Simulation summary

| Crystal | Symmetry | System | Functional | Result |
|---|---|---|---|---|
| Ti₈Ru₃Pd | P4/mmm, No. 123 | neutral palladium vacancy defect (Vac_Pd), 48-atom host supercell, chemical potentials taken from the elemental phases | PET-MAD-S 1.6 (machine-learned potential) | defect formation energy 2.23 eV |
| chalcopyrite magnesium germanium diarsenide | - | - | LDA | computed widest gap near the Fermi level 0.574 eV; computed gap between filled and empty levels 0.574 eV |